Within PBEsol, VMnO4 [Cmmm] is found to have an enthalpy of formation of -2.14 eV per atom.